Simulation summary

Crystal; Symmetry; Case; Method; Density of states within about 0.2 eV of the Fermi level [states/eV per atom]; Energy relative to the unstrained cell [meV/atom]; Uniaxial stress, positive in tension [GPa]
ScPdNi4; F-43m; uniaxially strained by +3% along [110], zero transverse strain; LDA; 1.222; 11.03; 9.345